Simulation summary

hybrid DFT (HSE06) gives an Al vacancy near the interface of SiO$_2$ deposited on the polar faces of Al$_{0.25}$Ga$_{0.75}$N (site 3.1 Å inside Al$_{0.25}$Ga$_{0.75}$N from interface 1, where the metal face (0001) of Al$_{0.25}$Ga$_{0.75}$N meets SiO$_2$, with 4 N nearest neighbours) (remark: one site in one model; a broken-symmetry spin state; this method missed its lab check) a spacing of the (q/q−1) and (q+1/q) charge transition levels, U_eff = ε(q/q−1) − ε(q+1/q), at q = 0 of 0.50 eV.
HISS predicts that C interstitial near the interface of SiO$_2$ on the (0001) and (000-1) faces of 4H-SiC, model 3 (d = 4.9 Å into a-SiO$_2$, interface 1 (4H-SiC Si face, (0001)), 1O+1Si bonded at charge +2, 1O+2Si bonded at charge -1) (remark: one site in one model; includes a wider rearrangement of the stack; the defect moves or rebonds away from this site; not converged with the cell's size; its depth differs with its charge; the same calculation in HSE06 missed its lab check) has a spacing of the (q/q−1) and (q+1/q) charge transition levels, U_eff = ε(q/q−1) − ε(q+1/q), at q = +1 of -0.03 eV.
TASK gives an As vacancy near the interface of Al2O3 on Ga-terminated GaAs(001) (4.7 Å into the GaAs from interface 1, the upper cation-terminated (001) face of GaAs against Al2O3, at a site bonded to 4 Ga) (remark: one site in one model; the defect moves or rebonds away from this site; the same calculation in HSE06 missed its lab check) a spacing of the (q/q−1) and (q+1/q) charge transition levels, U_eff = ε(q/q−1) − ε(q+1/q), at q = -1 of 0.22 eV and a spacing of the (q/q−1) and (q+1/q) charge transition levels, U_eff = ε(q/q−1) − ε(q+1/q), at q = -2 of -0.24 eV.